First-principles data

At the r²SCAN+rVV10 level, one N2 molecule in a-Y<sub>2</sub>Si<sub>2</sub>O<sub>7</sub> (guest in the most stable position of one cell, its centre 2.6 Å from the nearest atom of the empty glass, nearest guest–host pair N–O at 2.52 Å) (remark: not checked against measurements; a learned potential made the glass) shows a solution energy (from the free gas, negative if bound) of 0.21 eV and a zero-point correction to the solution energy of 0.05 eV.